| crystal | space group | case | theory | remark | result |
|---|---|---|---|---|---|
| one Sr atom on free-standing pristine monolayer 1H-NbS2 | - | - | rev-vdW-DF2 | not checked against measurements | permeation barrier across the sheet, referenced to the landing site 6.13 eV |
| CH3C(CH)N/Mo(110) | - | - | RPBE//rev-vdW-DF2 | the same calculation in rev-vdW-DF2 missed its lab check | formation energy taking CH4(g), NH3(g) and H2(g) as reference states 2.42 eV |
| zinc-blende ZnSe | #216 | Mg_i center | HSE06 + a hydrogenic model with r2SCAN's band mass | a lower state may be missing; the host's gap may be too narrow; this method missed its lab check | (2+/+) defect level above the top of the valence band 2.34 eV; (2+/+) defect level below the bottom of the conduction band 0.08 eV; (+/0) defect level above the top of the valence band 2.40 eV; (+/0) defect level below the bottom of the conduction band 0.02 eV |
| dissociation of adsorbed SiHOC(CH3)(CHC(CH3)(O)) into acac* and SiH* on Rh(111) | - | acac: acetylacetonate | harmonic transition-state theory on rev-vdW-DF2 | this method missed its lab check on barriers; the saddle has no imaginary mode on a rigid slab | log10 k_fwd (s⁻¹) at 200 °C 5.2; log10 k_fwd (s⁻¹) at 300 °C 6.5; log10 k_fwd (s⁻¹) at 400 °C 7.5; log10(k_rev/s⁻¹) at 300 °C, per site at unit coverages 9.1 |
| decomposition of chemisorbed or physisorbed CH2 to surface-bound CH and H on Al/Ni-terminated NiAl(110) | - | - | harmonic transition-state theory on optB88-vdW//rev-vdW-DF2 | the same calculation in rev-vdW-DF2 missed its lab check on barriers | log10 k_fwd (s⁻¹) at 200 °C 10.1; log10 k_fwd (s⁻¹) at 300 °C 10.6; log10 k_fwd (s⁻¹) at 400 °C 11.0; log10(k_rev/s⁻¹) at 300 °C, per site at unit coverages 7.5 |
| the reaction TiBr4(g) + 9/2 SiH2Cl2(g) → TiSi(s) + 3 SiHCl3(g) + 1/2 SiBr2(g) + 3/2 H2(g) + 3 HBr(g) | - | - | optB88-vdW//rev-vdW-DF2 | this method missed its lab check, putting depositions too far uphill | ΔE_elec of reaction 3.35 eV; Gibbs free energy change at 200 °C for gaseous reactants and products each at 1 bar 1.93 eV; Gibbs free energy change at 300 °C for gaseous reactants and products each at 1 bar 1.67 eV; Gibbs free energy change at 400 °C for gaseous reactants and products each at 1 bar 1.41 eV |
| one nickel atom on free-standing monolayer 1H-MoSe2 with one molybdenum vacancy | - | relaxed adsorption geometry | r2SCAN+rVV10 | this method missed its lab check | atom-to-midplane distance of the sheet 0.24 Å |
| gaseous TeF4 | - | name: tellurium tetrafluoride | ωB97M-V without VV10//ωB97X-D3(BJ) | - | magnitude of the dipole moment 2.99 D |
| reaction of H3O⁺(aq) with the GaN model cluster Ga(OH)2(H2O)-NH2 that hydrolyzes the Ga–N bond | - | hydrolytic pathway, 1 M etchant, 3 added explicit waters | B3LYP-D4/C-PCM | this method missed its lab check; the metal has fewer neighbors than in many solids, so may react far more easily than its film; the metal may hold too few waters; ωB97M-V's barriers on metals are below measured ones | increase in Gibbs energy at 25 °C across the pair of points setting the barrier in ωB97M-V 51.3 kJ mol⁻¹ |
| antiparallel-stacked SnSe2 bilayer (interlayer sliding, AbC AcB → AbC BaC) | - | +4% equibiaxial strain, bottom-up stacking notation, uppercase anions | rev-vdW-DF2 | not checked against measurements | in-plane lattice parameter a constrained to the monolayer value with the stated strain applied 3.992 Å; Δ(V_vac,top − V_vac,bottom) -88.3 mV; switchable 2D polarisation (half the magnitude of the change in vertical dipole per unit area) 0.391 pC/m; monolayer 2D elastic constant C11 43.3 N/m; monolayer 2D elastic constant C12 8.4 N/m |
| reaction [La(H2O)9]³⁺ + NO3⁻ ⇌ [La(NO3)(H2O)7]²⁺ + 2 H2O in aqueous solution | - | ligand, in any protonation state: nitrate | r2SCAN-D4/SMD//B3LYP-D4 with no outer waters | the same calculation in ωB97M-V/SMD missed its lab check; the method's mean absolute error on like measurements is 8.8 log units | log K for binding at 25 °C 0.7 |
| Si36F8O68 model of FSG (SiOF) containing 7 atom % F | - | one NO molecule, static structure, most stable location in one simulation box, center-to-nearest-atom distance in undisturbed glass: 3 Å, shortest contact: N···O 3.03 Å | r2SCAN+rVV10 | the glass is a bond-switching model; the search can miss sites where the gas takes an electron or reacts | overall charge on the molecule by Bader partitioning 0.00 e; on-molecule spin as a fraction of the free-molecule spin (S/S_free) 0.97; bond length of the molecule 1.164 Å; displacement of the most displaced atom of the amorphous host 0.20 Å; E_strain (glass) 0.00 eV |
| non-crystalline InGaZnO4 | - | O atom (bonded to 2 In and 1 Ga; 2.86 Å from the defect) at an O vacancy (charge +2; the missing O was bonded to 2 In and 1 Ga; nearest metals Ga at 2.1 Å, In at 2.5 Å, In at 2.5 Å, Ga at 2.6 Å and Ga at 3.3 Å) | DFT-r2SCAN | not checked against measurements; a learned potential made the glass; without the cell's charged background, about 0.2 eV higher per unit of positive charge; with the core hole its sign may differ | O 1s binding energy shift without final-state effects, relative to the O average in the defect-free film 0.05 eV; ΔEB(O 1s, initial state) with respect to the same site in the defect-free cell 0.20 eV |
| clean TiN(100) | - | reaction [C4H10N]* + Ru(tmm)(CO)3 → [C4H10N]Ru(tmm)(CO)2* + CO (Ru(tmm)(CO)3 = tricarbonyl(trimethylenemethane)ruthenium) at a full inhibitor layer of butylamine (bound by BuNH2 → C4H10N* + ½ H2; 5.6 per nm²), less one molecule per cell,, 1.78 nm² surface unit cell | r2SCAN+rVV10 | a spectator ligand has slipped on or left its metal; an unconfirmed saddle | dTS(Ru–N), reacting atoms 2.23 Å; dTS(Ru–C), reacting atoms 2.85 Å |
| gaseous TiFCl3 | - | name: trichlorofluorotitanium | binary-encounter-Bethe (BEB) theory on Hartree-Fock orbitals with an ωB97M-V threshold | not checked against measurements; Hartree-Fock's electronic state may differ from DFT's | peak electron-impact TICS 12.1 Å²; peak position of the electron-impact ionization cross section 80 eV |
| cubic Y2O3 | - | Vac_Y-N_O, lowest-energy configuration for each charge state | DD-r2SCAN | the supercell may bias an open shell's anisotropy; not checked against measurements | (dE_f/dε_∥)_min over orientations, (001) biaxial strain, tension positive, q = 0 -93 meV/%; upper bound over defect orientations of the formation energy change per unit tensile biaxial strain in the (001) plane, defect charge 0 27 meV/%; lowest slope of formation energy vs. tensile strain among defect orientations, uniaxial stress along [110], charge 0 -66 meV/%; strain sensitivity of the defect formation energy under [110] uniaxial tensile stress, signed maximum over orientations (q = 0) 88 meV/% |
| amorphous oxide with a metal composition of In:Ga:Zn = 2:2:1 | - | Ga atom (bonded to 5 O; 3.25 Å from the defect) at interstitial H (charge -1; as H on metal; nearest metals Ga at 1.6 Å, In at 1.9 Å, Ga at 2.7 Å, Zn at 3.1 Å and Ga at 3.2 Å) | HSE06 on r2SCAN geometries | such values missed their lab check; a learned potential made the glass; usually not the lowest form at this charge | C_Q (e²qQ/h) of ⁷¹Ga -10.8 MHz |
| gas-phase ion-pair formation e⁻ + AlMe2Ph → AlMePh⁺ + CH3⁻ + e⁻ | - | - | ωB97M-V//ωB97X-D3(BJ) | not checked against measurements | thermodynamic energy threshold E_thr at 0 K 9.57 eV |
| clean InN(11-20) | - | reaction Ge (adatom) + In (top layer) → Ge (top layer) + In (adatom) (an adatom's exchange into the top layer), 1.40 nm² cell | HSE06-D3(BJ)//r2SCAN+rVV10 | not checked against measurements | net energy change on reaction, ΔE -1.46 eV |
| wurtzite GaN | P63mc | Ca on Ga's site, charge -1, no free-carrier scattering, 1e20 defects/cm³ | HSE06 (partly with r2SCAN force constants) + T-matrix and Boltzmann transport | the same calculation in r2SCAN missed its lab check on dopants that give free carriers; the defect's scattering is probably a little low | average defect scattering rate of 1 THz phonons from the force-constant difference alone 0.15 ns⁻¹; average defect scattering rate of 1.5 THz phonons from the force-constant difference alone 0.85 ns⁻¹; average defect scattering rate of 2 THz phonons from the force-constant difference alone 3.3 ns⁻¹; average defect scattering rate of 3 THz phonons from the force-constant difference alone 53 ns⁻¹; average defect scattering rate of 4 THz phonons from the force-constant difference alone 97 ns⁻¹; average defect scattering rate of 6 THz phonons from the force-constant difference alone 31 ns⁻¹ |
| Zn(Me-amd) adsorbed on Co(0001) | - | Me-amd: N,N'-dimethylacetamidinate | rev-vdW-DF2 | some starts fell apart, so it may be short-lived | Bader charge on the adsorbate (net) -0.01 e; Δφ on adsorption at 0.85 nm² per adsorbate -1.60 eV; wavenumber of the stiffest harmonic adsorbate mode 3066 cm^-1 |
| β-Si3N4(0001) with 6.0 NH2 and 6.0 NH per nm² | - | reaction N-H* + ZrCp(NMe2)3 → N-Zr(C5H5)(NMe2)2* + HNMe2 (first ligand exchange), 1.50 nm² cell | transition-state theory on ωB97M-V//r2SCAN+rVV10 | r2SCAN+rVV10 missed its lab check on barriers | common logarithm of the rate constant in s⁻¹ for the adsorbed reactant to cross the barrier at 100 °C -1.4; common logarithm of the rate constant in s⁻¹ for the adsorbed reactant to cross the barrier at 200 °C 1.5; common logarithm of the rate constant in s⁻¹ for the adsorbed reactant to cross the barrier at 300 °C 3.5; common logarithm of the rate constant in s⁻¹ for the adsorbed reactant to cross the barrier at 400 °C 4.8 |
| the aqueous cleavage of the Si-O bond of Si(OH)-O at a corner of the prism Si6O9, on the edge between its two triangles, whose other corners bear H (a cluster model of SiO2) by F⁻ | - | 3 further explicit waters, etchant at 1 mol/L, associative path | LC-ωPBE-D3(BJ)/SMD//B3LYP-D4 | this method missed its lab check | ΔG of the reactant complex vs. separated reactants (25 °C) 17.0 kJ mol⁻¹; ΔG of TS1 for Si-F bond formation at 25 °C with respect to the separate reactants 46.2 kJ mol⁻¹; relative Gibbs energy of the intermediate adduct (25 °C, separated reactants taken as zero) 21.6 kJ mol⁻¹; G_rel(TS2) at 25 °C (Si–O bond rupture, isolated reactants = 0) 71.7 kJ mol⁻¹; Gibbs free energy of the product complex relative to the separated reactants at 25 °C 26.6 kJ mol⁻¹ |
| amorphous In-Ga-Zn oxide (In:Ga:Zn = 2:1:2) | - | Zn atom (neighbours O at 1.98, 2.02 and 2.08 Å; H at 1.59 Å; nearest metal Ga at 2.78 Å; 1.59 Å from the defect) at an O vacancy holding two H (charge 0; as two H on metals; the missing O was bonded to 2 In, 1 Ga and 1 Zn; nearest metals Zn at 1.9 Å, In at 2.2 Å, Ga at 2.3 Å, In at 2.6 Å and Zn at 3.1 Å) | DFT-r2SCAN | not checked against measurements; a learned potential made the glass; includes a lasting rearrangement of the glass; with the core hole its sign may differ | Zn 1s binding energy shift without final-state effects, relative to the Zn average in the defect-free film 1.11 eV; ΔEB(Zn 1s, initial state) with respect to the same site in the defect-free cell 0.71 eV |